First-principles data

1. c-In2O3, molybdenum-vacancy pair (MoIn–VIn), at In sites with 6 O neighbors (average 2.18 Å) and 6 O neighbors (average 2.19 Å), spin moment 1 μB in the +1 charge state and 0 μB in the 0 charge state: r2SCAN meta-GGA (remark: one charge is never the lowest (negative U); the host also self-traps holes; such energies were too low in their lab check) E_opt (vertical), hole photoionization to the valence band from charge +1 1.24 eV
2. short-circuited Mo(110)/wurtzite Al0.67Sc0.33N(0001)/Mo(110) capacitor, 8 cation planes thick, ordered alloy with zigzag chains of the rarer cation, bcc Mo strained to fit the film, abrupt single-domain model, with W in place of the metal of the electrode's first plane at its top interface, at the bottom electrode: r²SCAN+rVV10 (remark: this method missed its lab check; includes any change in the interface's bonding) ferroelectric modulation of the electron barrier height (polarisation away from minus towards the electrode) -0.34 eV, effective screening length λ_eff -0.014 Å
3. F adsorbate on a ferromagnetic Ni(111) slab, adsorbate density 10.5 F nm⁻² (5/cell), lowest-energy position of the weakest-bound atom, remaining adsorbates on the surface: rev-vdW-DF2 z(F) − z(top atoms of clean surface) 1.44 Å, shortest d(F–Ni) 1.99 Å, d(F–F) to the nearest other atom of the adlayer 2.65 Å, Bader charge of the fluorine atom -0.60 e, change in the total magnetic moment of the slab 2.0 Bohr magnetons
4. A-La2O3, nitrogen-silicon pair (NO–SiLa), ground-state structure at each charge state q: DD-r²SCAN (remark: not checked against measurements) minimum eigenvalue of the elastic dipole tensor P(q = +2), electron chemical potential at the VBM (positive for a defect that expands the host) -14.7 eV, intermediate principal component of the defect elastic dipole in charge state +2, Fermi energy at the valence-band maximum, positive for a defect that expands the host -5.9 eV, largest eigenvalue of the defect force-dipole tensor at charge +2, with the Fermi level at the valence band edge (positive when the defect expands the lattice) 2.7 eV
5. Co (Fm-3m), interstitial phosphorus atom (P_i), spin-polarized (FM), other low-energy site, CN(P–Co) = 6, host Co shifted off ideal sites, 1.32 Å to the nearest ideal Co site: RPBE net Bader charge of phosphorus -0.29 e, P Bader volume 11.7 Å³, P magnetic moment 0.04 Bohr magnetons, defect-induced change in the total magnetic moment -4.2 Bohr magnetons
6. clean amorphous Al2O3 surface, Cl atom (bonded to Si) of intact adsorbed SiH2Cl2, coverage 0.90 × 10¹⁴ cm⁻²: r²SCAN ΔSCF on r²SCAN+rVV10 geometries (remark: not checked against measurements; one small patch, and a learned potential made the glass; at best metastable, as a reacted form is lower) Cl 2p3/2 core-level shift (CLS) from the line of Cl bound to Si in gas-phase SiH2Cl2 -0.02 eV, Cl 2p3/2 CLS in the initial-state approximation, relative to Cl bonded to Si in isolated SiH2Cl2 molecules 0.75 eV, final-state effect on the Cl 2p3/2 core-electron binding energy shift from Cl bonded to Si in gaseous SiH2Cl2 -0.77 eV
7. amorphous In-Ga-Zn-O (In:Ga:Zn = 3:1:1), In atom (bonded to 5 O; 3.78 Å from the defect) at interstitial H (charge +1; as a hydroxyl; nearest metals Ga at 2.4 Å, In at 2.6 Å, In at 2.7 Å, Zn at 2.8 Å and In at 3.0 Å): r2SCAN meta-GGA (remark: such values missed their lab check, which had only other elements; a learned potential made the glass) ¹¹⁵In NMR quadrupolar coupling parameter C_Q -322 MHz, EFG tensor asymmetry 0.48
8. hydroxylated monoclinic HfO2(-111), with 2.3 terminal OH and 2.3 bridging OH per nm², surface O atom (bonded to Hf, and to Sn of the adsorbate; level with the adsorbate-free surface's top heavy atom) beside the adsorbed product of the step O-H* + O-Sn(NMe2)3* → (O)2Sn(NMe2)2* + HNMe2 (earlier: Sn(NMe2)4 binds at O-H and loses NMe2 as HNMe2), coverage 0.76 per nm²: PBEsol ΔSCF on r²SCAN+rVV10 geometries (remark: its lab check passed, but had no case like this; the product may have lower forms) BE(O 1s) relative to E_vac of the surface prior to adsorption (single-line experimental calibration) 534.90 eV, ΔBE(O 1s) vs. the substrate peak -0.44 eV
9. ZrO2(-111) (monoclinic, clean surface), band of the rock of CH3 bonded to N (mixed with the antisymmetric N-C stretch of CH3 bonded to N; the 2nd highest in wavenumber of 3 such; 3 modes per cell) at the reacting site after the step SiMe3(NMe2) → SiMe3* + NMe2*, 1.3 nm² surface cell: rev-vdW-DF2 (remark: such values missed their lab check in r2SCAN+rVV10; the product may have lower forms) intensity-weighted average harmonic wavenumber 1093 1/cm
10. alpha-quartz GeO2 (P3_121), oxygen-site nitrogen (NO), overall spin moment 1 μB when the defect charge is 0, 0 μB when it is -1: HSE06 hybrid DFT (remark: such values missed their lab check) structural relaxation energy of the q = 0 state from the atomic positions of the q = -1 state 1.13 eV, Huang-Rhys parameter for charge state 0, from the relaxed geometry of charge state -1 30, effective harmonic phonon energy of the q = 0 potential energy curve in the 0/-1 configuration coordinate diagram 31 meV, structural relaxation energy of the q = -1 state from the atomic positions of the q = 0 state 1.16 eV, Huang-Rhys parameter for charge state -1, from the relaxed geometry of charge state 0 29, effective harmonic phonon energy of the q = -1 potential energy curve in the 0/-1 configuration coordinate diagram 33 meV
11. 4H-SiC (P63mc), C on Si's site next to Mg on Si's site, on the hexagonal site of Si and the quasi-cubic site of Si, net spin 2 μB at charge 0 and 1 μB at charge -1, in a metastable form at charge -1: r2SCAN meta-GGA (remark: the spin is unsure; such barriers missed their lab check, and real ones can be far lower) classical hole-capture energy barrier from the crossing of the configuration-coordinate curves, initial charge -1 0.13 eV, Marcus barrier for valence-band hole capture by the -1 charge state 0.07 eV
12. pristine Ir(111) slab, band of the skeletal bend at CH bonded to two C and Ir (mixed with the Ir-C stretch of CH bonded to two C and Ir; the 2nd highest in wavenumber of 4 such; one mode per cell) at the reacting site after the step RuCp2 → Ru(C5H5)* + C5H5*, 1.0 nm² surface cell: r²SCAN+rVV10 (remark: not checked against measurements; the product may have lower forms) IR band intensity per simulation cell (electric field along the surface normal) 0.0 km/mol